Calculated properties

According to r2SCAN+D3(BJ), C16H6S6 [C2/c] (at 2 GPa) has a calculated direct gap Eg,dir of 1.701 eV. At the mBEEF level, Mo3Zr [Immm] (on the lattice of TiMo3) shows a density of states within about 0.2 eV of the Fermi energy of 0.558 states/eV per atom and a mean Fermi velocity ⟨vF⟩ of 6.791 10⁵ m/s. According to HSE06+D3, AsS2 [C2/m] (+2% uniaxial strain along [010]) has a calculated band gap of 1.45 eV. When Pd2USi2 (I4/mmm) is measured, the ordered moment is 1.9 μB (ThCr2Si2 type, for U, 8 K, elastic neutron scattering). According to LDA, Pd2USi2 [I4/mmm] has a density of states within about 0.4 eV of the Fermi energy of 1.539 states/eV per atom and a maximum spin magnetic moment on a single atom of 1.792 Bohr magnetons.